Computed values

Formula, Space group, Method, Highest magnetic moment on any atom [Bohr magnetons], Saturation magnetisation μ_0M_s [T], Magnitude of the spin polarisation P at the Fermi energy [%], Energy change from FM to the most stable non-FM ordering [meV per magnetic atom]
Al3FeTi2, R-3m, r2SCAN meta-GGA, 2.37, 0.19, 24, 22